formula & symmetry & theory & mean electron mass [electron masses] \\
\hline
cubic Na$_3$Sb & - & r2SCAN+rVV10 & 0.24 \\
Hf1 Pt4 Sb4 Ti2 & I-42m & DFT-r2SCAN & 1.00 \\
Mo1 N2 & P6$_3$/mmc & DFT-r2SCAN & 1.20 \\
K4 O8 Sc1 Y3 & R-3m & DFT-r2SCAN & 0.85 \\
LaAsO4 & I41/a & DFT-r2SCAN & 1.10 \\
S6 Sn1 Sr5 & C2/m & r2SCAN+rVV10 & 0.44 \\
Cs1 F6 Li1 Th1 & P312 & DFT-r2SCAN & 0.72 \\
Cl6 Ga1 In1 U1 & P-31c & r2SCAN+U & 36.00 \\
C$_{16}$H$_{14}$N$_4$O & P2$_1$ & r2SCAN+rVV10 & 4.40 \\
FeBO3 & P63/mmc & r2SCAN+U & 11.00 \\
Cl1 N1 Tl1 & Immm & r2SCAN+rVV10 & 2.00 \\
Bi6 Fe4 O24 Zn3 & P-1 & r2SCAN+U & 0.32 \\
Au1 K2 O2 Rb1 & Pnnm & DFT-r2SCAN & 1.00 \\
C$_{15}$H$_{11}$BrF$_3$NO$_2$S & P2$_1$ & r2SCAN+rVV10 & 4.90 \\
Br6 Ca1 Sn2 & C2/m & r2SCAN+rVV10 & 0.59 \\
InSiAs & Imm2 & r2SCAN+rVV10 & 0.30 \\
C$_2$H$_9$N$_4$O$_4$PS & P-1 & r2SCAN+rVV10 & 5.10 \\
Ag2 Cs3 H6 Na1 & P-3m1 & DFT-r2SCAN & 1.50 \\
C8H24N6NiO4 & P-1 & r2SCAN+rVV10 & 20.00 \\
Ba1 Ce1 F8 Tl2 & Pmmm & DFT-r2SCAN & 25.00 \\
Ag1 Br1 S3 & P-1 & r2SCAN+rVV10 & 0.96 \\
Ge1 K1 Na1 O3 & Pna2$_1$ & DFT-r2SCAN & 0.45 \\
HgZn2NpO6 & P-1 & DFT-r2SCAN & 4.10 \\
Ca1 O6 Se2 & P2$_1$/c & DFT-r2SCAN & 2.70 \\
C$_{12}$H$_{15}$N$_3$S$_2$ & Cc & r2SCAN+rVV10 & 15.00 \\
C4H6N4O7 & P-1 & r2SCAN+rVV10 & 23.00 \\
rock-salt ScN & Fm-3m & DFT-r2SCAN & 0.25 \\
Ag2 S3 Zr1 & C2/m & DFT-r2SCAN & 1.60 \\
orthorhombic BaCl$_2$ & Pnma & r2SCAN+rVV10 & 0.70 \\
Cl4 Li1 Rb1 Sn1 & P2$_1$/m & r2SCAN+rVV10 & 2.20 \\
Li2MgSi & P-43m & DFT-r2SCAN & 0.50 \\
CsCrUO$_6$(OH)·H$_2$O & P2$_1$/c & DFT-r2SCAN & 8.80 \\